First-principles data

With r2SCAN0, we obtain for Ba4Pt3O9 (barium platinum oxide) (P1, #1) a computed band gap of 4.6 eV.